First-principles data

amorphous In-Ga oxide (In:Ga = 1:1), O atom (bonded to 2 In and 1 Ga; 3.99 Å from the defect) at interstitial H (charge +1; as a hydroxyl; nearest metals In at 2.5 Å, Ga at 2.5 Å, Ga at 2.7 Å, Ga at 3.1 Å and Ga at 3.1 Å)
functional: LAK on r2SCAN geometries
remark: such values missed their lab check; a learned potential made the glass; includes a lasting rearrangement of the glass
¹⁷O quadrupolar coupling constant C_Q: 5.24 MHz

amorphous In-Ga-Zn oxide (In:Ga:Zn = 5:1:3), O atom (bonded to 2 In and 1 Ga; 3.39 Å from the defect) at an O vacancy with one H 2.5 Å away (charge -1; as H on metal; the missing O was bonded to 3 In and 1 Zn; the metals nearest to the vacant site are In at 1.6 Å, In at 1.8 Å, Zn at 2.7 Å, In at 2.7 Å and In at 3.3 Å)
functional: r2SCAN meta-GGA
remark: such values missed their lab check; a learned potential made the glass; metals trap two of the electrons, and in HSE06 such forms are almost never as stable as charge +1
¹⁷O quadrupolar coupling constant C_Q: 4.26 MHz
asymmetry parameter of the nuclear quadrupole interaction: 0.84

amorphous Ga-Zn-O with Ga:Zn = 1:1, O atom (bonded to 2 Ga and 1 Zn at 1.86 to 1.87 Å), defect-free, quenched sample 6
functional: r2SCAN meta-GGA
remark: such values missed their lab check; a learned potential made the glass
¹⁷O quadrupolar coupling constant C_Q: 5.21 MHz
asymmetry parameter of the nuclear quadrupole interaction: 0.64

In-Ga-Zn oxide (amorphous, 1:2:1 metal atomic ratio), O atom (bonded to 1 In and 2 Ga at 1.86 to 2.18 Å), defect-free, quenched sample 5
functional: HSE06 on r2SCAN geometries
remark: such values missed their lab check; a learned potential made the glass
¹⁷O quadrupolar coupling constant C_Q: 5.79 MHz

amorphous Ga-Zn-O with Ga:Zn = 5:1, O atom (bonded to 3 Ga; 3.78 Å from the defect) at an O vacancy (charge +2; the missing O was bonded to 3 Ga; nearest metals Ga at 2.3 Å, Ga at 2.3 Å, Ga at 2.9 Å, Ga at 3.0 Å and Zn at 3.3 Å)
functional: HSE06 on r2SCAN geometries
remark: such values missed their lab check; a learned potential made the glass; includes a lasting rearrangement of the glass
¹⁷O quadrupolar coupling constant C_Q: 5.65 MHz

In-Ga-Zn oxide (amorphous, 1:3:2 metal atomic ratio), O atom (bonded to 3 Ga and 1 Zn; 3.87 Å from the defect) at interstitial H (charge +1; as a hydroxyl; nearest metals Zn at 2.2 Å, Zn at 2.4 Å, In at 2.6 Å, Zn at 2.6 Å and Ga at 2.9 Å)
functional: HSE06 on r2SCAN geometries
remark: such values missed their lab check; a learned potential made the glass
¹⁷O quadrupolar coupling constant C_Q: -2.36 MHz

amorphous In-Ga-O with In:Ga = 1:2, O atom (bonded to 1 In and 2 Ga; 3.14 Å from the defect) at an O vacancy holding one H (charge -1; as H on metal; the missing O was bonded to 1 In and 2 Ga; nearest metals Ga at 1.5 Å, In at 1.6 Å, Ga at 2.3 Å, Ga at 3.3 Å and In at 3.4 Å)
functional: r2SCAN meta-GGA
remark: such values missed their lab check; a learned potential made the glass; metals trap two of the electrons, and in HSE06 such forms are almost never as stable as charge +1
¹⁷O quadrupolar coupling constant C_Q: 5.60 MHz
asymmetry parameter of the nuclear quadrupole interaction: 0.21

amorphous In-Zn-O with In:Zn = 1:2, O atom (bonded to 1 In and 3 Zn; 3.04 Å from the defect) at an O vacancy (charge +2; the missing O was bonded to 1 In and 3 Zn; nearest metals Zn at 2.5 Å, In at 2.8 Å, Zn at 2.9 Å, Zn at 3.0 Å and Zn at 3.1 Å)
functional: r2SCAN meta-GGA
remark: such values missed their lab check; a learned potential made the glass
¹⁷O quadrupolar coupling constant C_Q: 1.99 MHz
asymmetry parameter of the nuclear quadrupole interaction: 0.85

amorphous Ga-Zn-O with Ga:Zn = 1:5, O atom (bonded to 1 Ga and 3 Zn; 3.18 Å from the defect) at an O vacancy holding two H (charge +2; as one H on metal and a hydroxyl; the missing O was bonded to 2 Ga and 1 Zn; nearest metals Ga at 1.7 Å, Zn at 2.0 Å, Ga at 2.9 Å, Zn at 3.0 Å and Ga at 3.3 Å)
functional: r2SCAN meta-GGA
remark: such values missed their lab check; a learned potential made the glass
¹⁷O quadrupolar coupling constant C_Q: 1.74 MHz
asymmetry parameter of the nuclear quadrupole interaction: 0.11

amorphous In-Zn oxide (In:Zn = 2:1), O atom (bonded to 2 In and 1 Zn at 1.94 to 2.08 Å), defect-free, quenched sample 6
functional: r2SCAN meta-GGA
remark: such values missed their lab check; a learned potential made the glass
¹⁷O quadrupolar coupling constant C_Q: 4.89 MHz
asymmetry parameter of the nuclear quadrupole interaction: 0.58

amorphous Ga-Zn-O with Ga:Zn = 2:1, O atom (bonded to 3 Ga at 1.85 to 1.96 Å), defect-free, quenched sample 6
functional: r2SCAN meta-GGA
remark: such values missed their lab check; a learned potential made the glass
¹⁷O quadrupolar coupling constant C_Q: 4.40 MHz
asymmetry parameter of the nuclear quadrupole interaction: 0.35

amorphous In-Ga oxide (In:Ga = 1:5), O atom (bonded to 1 In and 2 Ga; 3.07 Å from the defect) at an O vacancy (charge +2; the missing O was bonded to 1 In and 2 Ga; nearest metals Ga at 2.2 Å, In at 2.3 Å, Ga at 2.7 Å, Ga at 2.9 Å and Ga at 3.3 Å)
functional: r2SCAN meta-GGA
remark: such values missed their lab check; a learned potential made the glass
¹⁷O quadrupolar coupling constant C_Q: 5.75 MHz
asymmetry parameter of the nuclear quadrupole interaction: 0.15

amorphous In-Zn oxide (In:Zn = 5:1), O atom (neighbours Zn at 1.97 Å (which has 4 O), In at 2.07 Å (6 O), In at 2.14 Å (5 O); 2.97 Å from the defect) at interstitial H (charge -1; as H on metal; nearest metals In at 1.8 Å, In at 1.9 Å, In at 3.0 Å, In at 3.5 Å and Zn at 3.6 Å)
functional: LAK on r2SCAN geometries
remark: such values missed their lab check; a learned potential made the glass; usually not the lowest form at this charge
¹⁷O quadrupolar coupling constant C_Q: 2.62 MHz
asymmetry parameter of the nuclear quadrupole interaction: 0.15

In-Ga-Zn oxide (amorphous, 3:1:1 metal atomic ratio), O atom (neighbours In at 2.08 Å (which has 5 O), In at 2.20 Å (6 O), In at 2.22 Å (5 O), In at 2.34 Å (5 O); 2.47 Å from the defect) at an O vacancy (charge +2; the missing O was bonded to 3 In and 1 Zn; nearest metals In at 2.2 Å, In at 2.4 Å, Zn at 2.7 Å, In at 2.7 Å and Zn at 2.9 Å)
functional: LAK on r2SCAN geometries
remark: such values missed their lab check; a learned potential made the glass
¹⁷O quadrupolar coupling constant C_Q: -2.22 MHz
asymmetry parameter of the nuclear quadrupole interaction: 0.39

amorphous In-Zn-O with In:Zn = 1:1, O atom (bonded to 1 In and 3 Zn; 2.55 Å from the defect) at an O vacancy with one H 2.3 Å away (charge -1; as H on metal; the missing O was bonded to 1 In and 3 Zn; the metals nearest to the vacant site are In at 1.9 Å, Zn at 2.0 Å, Zn at 2.2 Å, Zn at 2.2 Å and In at 3.0 Å)
functional: r2SCAN meta-GGA
remark: such values missed their lab check; a learned potential made the glass; it may ionize in a larger cell; metals trap two of the electrons, and in HSE06 such forms are almost never as stable as charge +1
¹⁷O quadrupolar coupling constant C_Q: 3.09 MHz
asymmetry parameter of the nuclear quadrupole interaction: 0.77

amorphous In-Ga-O with In:Ga = 2:1, O atom (bonded to 2 In and 1 Ga; 3.53 Å from the defect) at an O vacancy holding two H (charge +2; as one H on metal and a hydroxyl; the missing O was bonded to 1 In and 2 Ga; nearest metals Ga at 1.8 Å, Ga at 2.0 Å, In at 2.6 Å, In at 3.3 Å and In at 3.3 Å)
functional: r2SCAN meta-GGA
remark: such values missed their lab check; a learned potential made the glass; includes a lasting rearrangement of the glass
¹⁷O quadrupolar coupling constant C_Q: 2.92 MHz
asymmetry parameter of the nuclear quadrupole interaction: 0.79

In-Ga-Zn oxide (amorphous, 3:2:1 metal atomic ratio), O atom (bonded to 2 In and 1 Ga; 2.84 Å from the defect) at an O vacancy holding one H (charge -1; as H on metal; the missing O was bonded to 2 In and 2 Ga; nearest metals Ga at 1.6 Å, Ga at 1.7 Å, In at 2.5 Å, In at 2.9 Å and In at 3.5 Å)
functional: HSE06 on r2SCAN geometries
remark: such values missed their lab check; a learned potential made the glass; metals trap two of the electrons, and in HSE06 such forms are almost never as stable as charge +1; includes a lasting rearrangement of the glass
¹⁷O quadrupolar coupling constant C_Q: 3.72 MHz

non-crystalline In₂O₃, O atom (bonded to 3 In; 3.37 Å from the defect) at an O vacancy (charge 0; the missing O was bonded to 4 In; nearest metals In at 1.7 Å, In at 2.2 Å, In at 2.3 Å, In at 2.6 Å and In at 3.8 Å)
functional: HSE06 on r2SCAN geometries
remark: such values missed their lab check; a learned potential made the glass; it may ionize in a larger cell; includes a lasting rearrangement of the glass
¹⁷O quadrupolar coupling constant C_Q: 4.63 MHz

In-Ga-Zn oxide (amorphous, 1:1:4 metal atomic ratio), O atom (bonded to 1 In, 2 Ga and 1 Zn; to 1 In, 1 Ga and 1 Zn without the defect; 3.21 Å from the defect) at an O vacancy with one H 4.2 Å away (charge -1; as H on metal; the missing O was bonded to 1 In and 3 Zn; the metals nearest to the vacant site are Ga at 1.5 Å, In at 1.8 Å, Zn at 2.5 Å, Zn at 2.6 Å and Zn at 3.3 Å)
functional: r2SCAN meta-GGA
remark: such values missed their lab check; a learned potential made the glass; metals trap two of the electrons, and in HSE06 such forms are almost never as stable as charge +1
¹⁷O quadrupolar coupling constant C_Q: 3.17 MHz
asymmetry parameter of the nuclear quadrupole interaction: 0.46

In-Ga-Zn oxide (amorphous, 10:1:1 metal atomic ratio), O atom (bonded to 2 In and 1 Zn; to 3 In and 1 Zn without the defect; 3.34 Å from the defect) at an O vacancy (charge +2; the missing O was bonded to 2 In and 1 Zn; nearest metals In at 2.4 Å, Zn at 2.5 Å, In at 2.6 Å, In at 3.3 Å and In at 3.6 Å)
functional: r2SCAN meta-GGA
remark: such values missed their lab check; a learned potential made the glass; the structure isn't a minimum in HSE06; includes a lasting rearrangement of the glass
¹⁷O quadrupolar coupling constant C_Q: 3.76 MHz
asymmetry parameter of the nuclear quadrupole interaction: 0.88

amorphous In-Ga oxide (In:Ga = 3:1), O atom (bonded to 3 In and 1 Ga; 3.44 Å from the defect) at interstitial H (charge -1; as a hydroxyl; nearest metals Ga at 2.7 Å, Ga at 2.7 Å, In at 2.8 Å, In at 2.8 Å and Ga at 3.2 Å)
functional: HSE06 on r2SCAN geometries
remark: such values missed their lab check; a learned potential made the glass; metals trap two of the electrons, and in HSE06 such forms are almost never as stable as charge +1; includes a lasting rearrangement of the glass
¹⁷O quadrupolar coupling constant C_Q: 2.66 MHz

amorphous In-Ga-Zn oxide (In:Ga:Zn = 1:3:6), O atom (bonded to 1 Ga and 2 Zn; to 1 Ga and 3 Zn without the defect; 3.25 Å from the defect) at two interstitial H from a split H2 (charge 0; as one H on metal and a hydroxyl; the metals nearest to either H are Zn at 1.7 Å, Zn at 1.8 Å, Ga at 2.3 Å, Zn at 2.5 Å and In at 2.7 Å)
functional: HSE06 on r2SCAN geometries
remark: such values missed their lab check; a learned potential made the glass
¹⁷O quadrupolar coupling constant C_Q: 4.69 MHz

In-Ga-Zn oxide (amorphous, 2:1:3 metal atomic ratio), O atom (bonded to 4 In; 2.80 Å from the defect) at interstitial H (charge +1; as a hydroxyl; nearest metals Zn at 2.4 Å, In at 2.7 Å, In at 2.7 Å, Zn at 2.9 Å and Zn at 3.0 Å)
functional: LAK on r2SCAN geometries
remark: such values missed their lab check; a learned potential made the glass; the sign means little, as η is near 1
¹⁷O quadrupolar coupling constant C_Q: -3.19 MHz

In-Ga-Zn oxide (amorphous, 3:1:2 metal atomic ratio), O atom (bonded to 1 In, 1 Ga and 2 Zn; 2.94 Å from the defect) at interstitial H (charge +1; as a hydroxyl; nearest metals In at 2.5 Å, Ga at 2.5 Å, In at 2.6 Å, In at 2.7 Å and Zn at 2.8 Å)
functional: LAK on r2SCAN geometries
remark: such values missed their lab check; a learned potential made the glass
¹⁷O quadrupolar coupling constant C_Q: -2.93 MHz